Q: What does r2SCAN + T-matrix and Boltzmann transport give for F on N's site in BN in F-43m (neutral, 1e20 defects/cm³) (remark: this method missed its lab check; rough, as a distortion around the defect is nearly unstable)?
A: The κ_L at 200 K is 464 W/mK, the κ_L at 400 K is 293 W/mK and the κ_L at 600 K is 250 W/mK.

Task: estimate the r2SCAN + T-matrix and Boltzmann transport result for substitutional hydrogen on the nitrogen site (HN) in w-AlN (orientational average, spin-1/2 defects of charge -1 at 1×10²⁰ cm⁻³, off-site H in a vacancy-interstitial-type geometry, free-carrier scattering omitted) (remark: this method missed its lab check on dopants that give free carriers; the defect's scattering is probably a little low; leaves out scattering by the defect's spin or reorientation; the change in the bonds probably reaches beyond the atoms calculated).
Answer: κ_L at 200 K 141 W/mK, κ_L at 400 K 86.7 W/mK and κ_L at 600 K 65.7 W/mK

Q: What does r2SCAN + T-matrix and Boltzmann transport give for B on N's site in beta-Si3N4 in P63/m (2c (on the threefold axis) N site, neutral, B relaxed off the site, 1e20 defects/cm³, averaged over directions) (remark: this method missed its lab check; this method makes the pure crystal's conductivity far too high)?
A: The κ_L at 200 K is 211 W/mK, the κ_L at 400 K is 97.5 W/mK and the κ_L at 600 K is 64.3 W/mK.

Task: estimate the r2SCAN + T-matrix and Boltzmann transport result for Cl on C's site in 4H-SiC in P63mc (4H polytype, hexagonal (h) C site, charge +3, no free-carrier scattering, 1e20 defects/cm³, averaged over directions) (remark: this method missed its lab check on dopants that give free carriers; the defect's scattering is probably a little low).
Answer: κ_L at 200 K 416 W/mK, κ_L at 400 K 159 W/mK and κ_L at 600 K 104 W/mK